DFT results

rubidium sodium hydride RbNaH2 [P4/mmm] by LDA (VWN) (remark: doubtful: it includes the strain energy of another functional's geometry) -> E_mix (ref. NaH and RbH, both Fm-3m) 104.5 meV atom⁻¹